Simulation summary

La2Zn2SbAsO2 (P4mm) by r²SCAN -> mean phonon frequency (La) 127 cm-1, mean phonon frequency (Zn) 125 cm-1, mean phonon frequency (Sb) 113 cm-1, mean phonon frequency (As) 139 cm-1, mean phonon frequency (O) 352 cm-1
BaCaSi (Pnma) by r²SCAN -> mean phonon frequency (Ba) 69 cm-1, mean phonon frequency (Ca) 156 cm-1, mean phonon frequency (Si) 185 cm-1
LaRhSbO6 (P312) by r²SCAN -> mean phonon frequency (La) 114 cm-1, mean phonon frequency (Rh) 267 cm-1, mean phonon frequency (Sb) 228 cm-1, mean phonon frequency (O) 438 cm-1
melilite-type Ba2ZnGe2O7 by r²SCAN -> mean phonon frequency (Ba) 100 cm-1, mean phonon frequency (Zn) 186 cm-1, mean phonon frequency (Ge) 294 cm-1, mean phonon frequency (O) 429 cm-1
CsCeS2 (R-3m) by r²SCAN+rVV10 -> mean phonon frequency (Cs) 61 cm-1, mean phonon frequency (Ce) 112 cm-1, mean phonon frequency (S) 196 cm-1
Sr2InTaO6 (P21/c) by r²SCAN -> mean phonon frequency (Sr) 131 cm-1, mean phonon frequency (In) 189 cm-1, mean phonon frequency (Ta) 184 cm-1, mean phonon frequency (O) 403 cm-1
Mn3Co4Ga (I4/mmm) by r²SCAN -> mean phonon frequency (Mn) 241 cm-1, mean phonon frequency (Co) 221 cm-1, mean phonon frequency (Ga) 191 cm-1
Y2P4O13 (C2221) by r²SCAN -> mean phonon frequency (Y) 189 cm-1, mean phonon frequency (P) 651 cm-1, mean phonon frequency (O) 519 cm-1
Ba2CuGaS4 (P21/m) by r²SCAN -> mean phonon frequency (Ba) 84 cm-1, mean phonon frequency (Cu) 102 cm-1, mean phonon frequency (Ga) 180 cm-1, mean phonon frequency (S) 213 cm-1
hollandite-type BaRu6O12 by r²SCAN -> mean phonon frequency 376 cm-1, Debye temperature of the mean phonon frequency 721 K, widest phonon gap 92 cm-1, zero point energy 69.9 meV/atom, isochoric specific heat at 298 K 0.378 J/(g K)
BaGaTeO6 (P-31c) by r²SCAN -> mean phonon frequency (Ba) 87 cm-1, mean phonon frequency (Ga) 187 cm-1, mean phonon frequency (Te) 197 cm-1, mean phonon frequency (O) 413 cm-1
AlB12C2 (Cm) by r²SCAN -> mean phonon frequency (Al) 357 cm-1, mean phonon frequency (B) 710 cm-1, mean phonon frequency (C) 763 cm-1